Calculated properties

Q: What does r2SCAN give for EuTcH$_{8}$ (Amm2)?
A: The atomic volume is 8.9 Å^3/atom.

Q: What does r2SCAN+rVV10 give for CsSnI$_{3}$ (Cmcm) (remark: the crystal is unstable)?
A: The iodine loss energy referenced to the elemental solid is 0.84 eV per I atom.